Simulation summary

Ti3Co in Pm-3m; GGA-PBE (remark: doubtful: the cell and its end members may not have kept one structure); ΔH_mix from the Fm-3m end members Ti and Co: -46.99 meV atom⁻¹